Compound, Symmetry, Method, V/N [Å³/atom]
P4 Pd1 Si3, #121, PBEsol, 18.2